Simulation summary

Compound & Symmetry & System & Theory & Remark & Substitutional energy [eV] \\
\hline
orthorhombic ZnCd2SSe2 & Cmc21 & substitutional magnesium on the zinc site, 1 in 6 & MACE-MPA-0 (machine-learned potential) & - & -1.16 \\
Pd2AuSnSb & P3m1 & Pb substituting for Sn, 1 in 6 & PBEsol & - & 0.70 \\
orthorhombic Cu4Ca2GeAs3 & C222 & substitutional phosphorus on the arsenic site (4-fold site), 1 in 9 & HSE06 & - & 0.13 \\
orthorhombic Pt5Co & Amm2 & substitutional nickel on the platinum site (site 3 of 5), 1 in 30 & r²SCAN & doubtful: it includes the strain energy of another functional's geometry & -0.29 \\
tetragonal SnZnSb2 & I-42d & substitutional rhenium on the zinc site, 1 in 8 & HSE06 & doubtful: it includes the strain energy of another functional's geometry & 3.44 \\
monoclinic Cd2Mg2Se3Te & C2 & substitutional sulfur on the selenium site (site 2 of 2), 1 in 12 & SevenNet-l3i5 (machine-learned potential) & - & -0.12 \\
TiMo2Si2C5 & R3m & W substituting for Ti, 1 in 4 & PBEsol & - & 0.99 \\
tetragonal AlPt3 & P4/mbm & substitutional rhodium on the aluminum site, 1 in 8 & rev-vdW-DF2 & doubtful: it includes the strain energy of another functional's geometry & 3.81 \\
GaSb & - & substitutional carbon on the gallium site, 1 in 16 & r2SCAN+rVV10 & - & 4.25 \\
tetragonal MnCr4AgSe8 & I-4m2 & substitutional antimony on the selenium site (next to 3 Cr and 1 Mn), 1 in 16 & PET-OMat-S (machine-learned potential) & - & 1.66 \\
orthorhombic Ag4Ba2SbAs3 & C222 & substitutional lead on the arsenic site (5-fold site), 1 in 9 & N12 & doubtful: it includes the strain energy of another functional's geometry & 1.22 \\
cubic double perovskite TaAlSr2O6 & - & substitutional palladium on the aluminum site, 1 in 4 & PBEsol & doubtful: it includes the strain energy of another functional's geometry & 8.02 \\
trigonal Ti2HfSiC4 & P3m1 & substitutional zirconium on the titanium site (site 1 of 2), 1 in 8 & PET-OMat-S (machine-learned potential) & - & 0.14 \\
triclinic Tl2Cd3Sb3 & P-1 & substitutional phosphorus on the antimony site (next to 3 Cd and 1 Sb), 1 in 12 & LDA & doubtful: it includes the strain energy of another functional's geometry & 0.15 \\
anti-Ruddlesden–Popper Bi2Ca4O & - & substitutional sulfur on the oxygen site, 1 in 5 & PBEsol & - & 2.31 \\
tetragonal CuCoLa2C & P4/mmm & substitutional platinum on the copper site, 1 in 6 & HSE06 & - & -1.91 \\
orthorhombic Sn3Rh4Sr2Sb & C222 & substitutional gallium on the tin site (5-fold site), 1 in 9 & HSE06 & - & -0.01 \\
tetragonal ZnCs3H5 & I4/mcm & substitutional boron on the zinc site, 1 in 4 & PBEsol & - & 0.54 \\
Ba2IrO4 & I4/mmm & Si substituting for O (next to 1 Ir), 1 in 20 & GAM & doubtful: it includes the strain energy of another functional's geometry & 5.92 \\
WSTe & P-6m2 & As substituting for Te, 1 in 8 & rVV10 & - & 0.24 \\
cubic NiSi2 & Fm-3m & substitutional beryllium on the nickel site, 1 in 8 & rMS-RPBEl & - & 2.14 \\
trigonal Al4In2N5As & P3m1 & substitutional cadmium on the indium site (site 1 of 2), 1 in 6 & SOGGA & - & 0.46 \\
CuAu-type InCuS2 & - & substitutional iron on the indium site, 1 in 8 & HSE06 & - & 0.42 \\
hP12-WB2 & P63/mmc & Mn substituting for W, 1 in 16 & PET-OMat-S (machine-learned potential) & - & 0.14 \\
tetragonal Sr4SbP2 & I-42d & substitutional indium on the antimony site, 1 in 4 & HSE06 & - & 0.37 \\
Cu3Au-type Ir3Ta & - & substitutional cadmium on the tantalum site, 1 in 8 & rMS-RPBEl & doubtful: it includes the strain energy of another functional's geometry & 3.85 \\
orthorhombic SnAg2SiTe4 & Fmm2 & substitutional gold on the tin site, 1 in 4 & MS0 & doubtful: it includes the strain energy of another functional's geometry & 0.07 \\
n = 2 Ruddlesden–Popper Ti2Sr3O7 & - & substitutional molybdenum on the strontium site (12-fold site), 1 in 12 & r²SCAN & - & 7.30 \\
Ni2Si & P-62m & In substituting for Si (11-fold site), 1 in 9 & r2SCAN+rVV10 & - & 1.93 \\
rhombohedral GeTe & - & substitutional magnesium on the germanium site, 1 in 16 & PET-OMat-S (machine-learned potential) & - & -1.26 \\
rhombohedral perovskite CuLaO3 & - & substitutional tantalum on the copper site, 1 in 8 & HSE06 & doubtful: the cells may differ in a second way, such as a distortion that only some of them made, so their differences needn't come from the stated change & -11.49 \\
monoclinic Ga4P3As & Pm & substitutional silicon on the gallium site (site 1 of 4), 1 in 16 & PBEsol & doubtful & 0.78 \\